At the r²SCAN level, a thin film exposing the (110) face of Au4Si (thickness of about 8 Å, with substitution of the outermost Au by Ag) shows an electron affinity of 3.73 eV.